Calculated properties

tetragonal MgZnGa<sub>6</sub> (P4/mmm), Si substitutional on Ga (next to 8 Ga, 2 Mg and 2 Zn), 1 in 24; HISS; DOS within ~0.4 eV of E<sub>F</sub> 0.307 states/eV per atom
tetragonal VCr<sub>4</sub>Ir<sub>5</sub> (P4/mmm); LDA; DOS within ~0.4 eV of E<sub>F</sub> 1.059 states/eV per atom